DFT results

AlBNP (P-6m2), -2.4% biaxial strain parallel to (0001), zero out-of-plane strain by PET-OMat-S+D3(BJ) (machine-learned potential) -> energy relative to the unstrained structure 33.40 meV/atom, mean in-plane stress σ∥ (positive = tensile) -16.52 GPa
CuFe2Co2Ni7 (P-4m2), +3.38% shear strain between [110] and [001] by MACE-MPA-0 (machine-learned potential) -> energy relative to the unstrained structure 5.245 meV/atom, shear stress 4.443 GPa
Ag3Pt (Pm-3m) by PET-OMAD-S (machine-learned potential) -> atomic volume 16.1 Å³/atom
Ge2SiN4 (Pm) by SevenNet-l3i5+D3(BJ) (machine-learned potential) -> atomic volume 11.8 Å³/atom
CaPbRu2O6 (P4/mmm) by r2SCAN (remark: doubtful: it includes the strain energy of another functional's geometry) -> formation energy per atom -1.56 eV atom⁻¹
Cd4TeSeS2 (Cm) by revPBE -> effective mass of electrons 0.09 m_e
InGaAl2O6 (P-3m1) by PBE -> hole effective mass (harmonic mean over directions) 1.522 m_e
Mg3Zn2Cd3Te8 (Pm) by r2SCAN -> avg. NN distance at the Te site (4 neighbors) 2.777 Å